Computed values

low-density a-InGaZnO$_{4}$ (ρ = 5.24 g/cm³), O atom (bonded to 1 In and 2 Ga at 1.84 to 2.11 Å) (the higher in coupling of 2 such), melt-quench model no. 1, without defects
functional: r²SCAN with semicore states
remark: such values missed their lab check; a learned potential made the glass
quadrupole coupling C_Q of ¹⁷O: 5.10 MHz